Calculated properties

formation of CuHBrCl from CuCl and HBr by gas-phase oxidative addition; ωB97M-V//ωB97X-D3(BJ) (remark: this method missed its lab check on transition metals' reaction enthalpies; a species has a lower, rearranged form; a species is a high-lying triplet, not what would really form); reaction enthalpy at 298 K: 166.7 kJ/mol; Gibbs energy of reaction at 100 °C and 1 bar: 206.2 kJ/mol; Gibbs energy of reaction at 200 °C and 1 bar: 216.7 kJ/mol; Gibbs energy of reaction at 300 °C and 1 bar: 227.1 kJ/mol; Gibbs energy of reaction at 400 °C and 1 bar: 237.4 kJ/mol
gas-phase reaction Ta(CH₃O)(CH₃)₂Cl₂ + CH₃OH → Ta(CH₃O)₂(CH₃)Cl₂ + CH₄; CCSD(T)//ωB97X-D3(BJ) (remark: the same calculation in ωB97M-V missed its lab check on transition metals' reaction enthalpies); reaction enthalpy at 298 K: -169.3 kJ/mol
gas-phase oxidative addition Rh(EtCp)(CO) + H2O → RhH(EtCp)(OH)(CO); PBE0-D3(BJ)//ωB97X-D3(BJ) (remark: the same calculation in ωB97M-V missed its lab check on transition metals' reaction enthalpies); reaction enthalpy at 298 K: -47.5 kJ/mol
gas-phase reaction Sn(CH₃O)₃(CH₃) + CH₃OH → Sn(CH₃O)₄ + CH₄; CCSD(T)//ωB97X-D3(BJ); reaction enthalpy at 298 K: -25.6 kJ/mol
WF₆ + SiHCl → W(SiHClF)F₅ (insertion, gas phase); PBE0-D3(BJ)//ωB97X-D3(BJ) (remark: the same calculation in ωB97M-V missed its lab check on transition metals' reaction enthalpies); reaction enthalpy at 298 K: -171.1 kJ/mol
gas-phase OA reaction Ir(hfac)(CO) + H₂O ⟶ IrH(hfac)(OH)(CO), hfac: hexafluoroacetylacetonate; r2SCAN-D4//ωB97X-D3(BJ) (remark: the same calculation in ωB97M-V missed its lab check on transition metals' reaction enthalpies); reaction enthalpy at 298 K: -134.1 kJ/mol
gas-phase ligand exchange between VCl₄ and SiH₂Cl₂ to form VHCl₃ and SiHCl₃; PBE0-D3(BJ)//ωB97X-D3(BJ) (remark: not checked against measurements); reaction enthalpy at 298 K: 40.8 kJ/mol
gas-phase reaction WBr₅ + N₂H₄ → W(NH₂NH)Br₄ + HBr; r2SCAN-D4//ωB97X-D3(BJ) (remark: the same calculation in ωB97M-V missed its lab check on transition metals' reaction enthalpies; strong spin-orbit coupling is left out); reaction enthalpy at 298 K: -47.2 kJ/mol
gas-phase protolysis ScCp2Cl + CH3OH → Sc(CH3O)CpCl + CpH; PW6B95-D3(BJ)//ωB97X-D3(BJ) (remark: the same calculation in ωB97M-V missed its lab check on transition metals' reaction enthalpies); reaction enthalpy at 298 K: 38.0 kJ/mol
gas-phase reaction Si(CH₃)₃(NH₂) + NH₃ → Si(CH₃)₂(NH₂)₂ + CH₄; ωB97M-V//ωB97X-D3(BJ); reaction enthalpy at 298 K: -67.2 kJ/mol; Gibbs energy of reaction at 100 °C and 1 bar: -62.9 kJ/mol; Gibbs energy of reaction at 200 °C and 1 bar: -61.9 kJ/mol; Gibbs energy of reaction at 300 °C and 1 bar: -60.8 kJ/mol; Gibbs energy of reaction at 400 °C and 1 bar: -59.8 kJ/mol
the gas-phase protolysis TiCl3F + HCl → TiCl4 + HF; PBE0-D3(BJ)//ωB97X-D3(BJ) (remark: the same calculation in ωB97M-V missed its lab check on transition metals' reaction enthalpies); reaction enthalpy at 298 K: 20.5 kJ/mol
gas-phase ligand exchange between Al(CH₃)₂Cl and SiH₂I₂ to form Al(CH₃)ClI and SiH₂ICH₃; PBE0-D3(BJ)//ωB97X-D3(BJ) (remark: not checked against measurements); reaction enthalpy at 298 K: -71.7 kJ/mol
TaI₅ + GeH₃ → TaI₄ + GeH₃I (abstraction, gas phase); CCSD(T)//ωB97X-D3(BJ) (remark: the same calculation in ωB97M-V missed its lab check on transition metals' reaction enthalpies; strong spin-orbit coupling is left out); reaction enthalpy at 298 K: -98.9 kJ/mol
gas-phase ligand exchange between TaF₅ and GeH₄ to form TaHF₄ and GeH₃F; CCSD(T)//ωB97X-D3(BJ) (remark: not checked against measurements); reaction enthalpy at 298 K: 121.4 kJ/mol
the gas-phase protolysis MoO2(acac)2 + H2O2 → MoO2(acac)(OOH) + Hacac, Hacac: acetylacetone (enol), acac: acetylacetonate; ωB97M-V//ωB97X-D3(BJ) (remark: this method missed its lab check on transition metals' reaction enthalpies); reaction enthalpy at 298 K: 29.1 kJ/mol; Gibbs energy of reaction at 100 °C and 1 bar: 18.0 kJ/mol; Gibbs energy of reaction at 200 °C and 1 bar: 14.7 kJ/mol; Gibbs energy of reaction at 300 °C and 1 bar: 11.3 kJ/mol; Gibbs energy of reaction at 400 °C and 1 bar: 7.9 kJ/mol
gas-phase abstraction Pt(CH3)2(cod) + NH2 → Pt(CH2)(CH3)(cod) + NH3, cod: 1,5-cyclooctadiene; PW6B95-D3(BJ)//ωB97X-D3(BJ) (remark: the same calculation in ωB97M-V missed its lab check on transition metals' reaction enthalpies); reaction enthalpy at 298 K: -43.5 kJ/mol
formation of NiH(CH₃)Cl₂ from NiCl₂ and CH₄ by gas-phase oxidative addition; PW6B95-D3(BJ)//ωB97X-D3(BJ) (ωB97X-V for some structures) (remark: the same calculation in ωB97M-V missed its lab check on transition metals' reaction enthalpies; a species has a lower, rearranged form); reaction enthalpy at 298 K: 184.0 kJ/mol
the gas-phase ligand exchange Hf(N(CH3)2)4 + SiH(CH3)3 → HfH(N(CH3)2)3 + Si(CH3)3(N(CH3)2); ωB97M-V//ωB97X-D3(BJ) (remark: not checked against measurements); reaction enthalpy at 298 K: 33.8 kJ/mol; Gibbs energy of reaction at 100 °C and 1 bar: 32.6 kJ/mol; Gibbs energy of reaction at 200 °C and 1 bar: 31.4 kJ/mol; Gibbs energy of reaction at 300 °C and 1 bar: 30.0 kJ/mol; Gibbs energy of reaction at 400 °C and 1 bar: 28.5 kJ/mol
gas-phase ligand exchange Sc(Me-amd)Cp2 + SiH2Cl2 → ScCp2Cl + SiH2ClN(C(CH3)(NCH3))(CH3), Me-amd: N,N'-dimethylacetamidinate; ωB97M-V//ωB97X-D3(BJ) (remark: not checked against measurements); reaction enthalpy at 298 K: -2.5 kJ/mol; Gibbs energy of reaction at 100 °C and 1 bar: -7.1 kJ/mol; Gibbs energy of reaction at 200 °C and 1 bar: -8.7 kJ/mol; Gibbs energy of reaction at 300 °C and 1 bar: -10.3 kJ/mol; Gibbs energy of reaction at 400 °C and 1 bar: -11.9 kJ/mol
gas-phase reaction In(CH₃)₂I + HI → In(CH₃)I₂ + CH₄; r2SCAN-D4//ωB97X-D3(BJ); reaction enthalpy at 298 K: -162.1 kJ/mol
gas-phase ligand exchange between ZrHF₃ and BH₃ to form ZrH₂F₂ and BH₂F; PBE0-D3(BJ)//ωB97X-D3(BJ) (remark: not checked against measurements); reaction enthalpy at 298 K: 80.8 kJ/mol
gas-phase abstraction Sc(Me-amd)3 + H → Sc(CH3NC(CH2)NCH3)(Me-amd)2 + H2, Me-amd: N,N'-dimethylacetamidinate; PW6B95-D3(BJ)//ωB97X-D3(BJ) (remark: the same calculation in ωB97M-V missed its lab check on transition metals' reaction enthalpies); reaction enthalpy at 298 K: -32.1 kJ/mol
gas-phase ligand exchange Ni(CH2CHCH2)Cp + Al(N(CH3)2)3 → Ni(N(CH3)2)Cp + Al(CH2CHCH2)(N(CH3)2)2; r2SCAN-D4//ωB97X-D3(BJ) (remark: not checked against measurements); reaction enthalpy at 298 K: 142.1 kJ/mol
gas-phase reaction MoCl₂F₂ + HF → MoClF₃ + HCl; ωB97M-V//ωB97X-D3(BJ) (remark: this method missed its lab check on transition metals' reaction enthalpies); reaction enthalpy at 298 K: 8.3 kJ/mol; Gibbs energy of reaction at 100 °C and 1 bar: 7.9 kJ/mol; Gibbs energy of reaction at 200 °C and 1 bar: 7.7 kJ/mol; Gibbs energy of reaction at 300 °C and 1 bar: 7.5 kJ/mol; Gibbs energy of reaction at 400 °C and 1 bar: 7.3 kJ/mol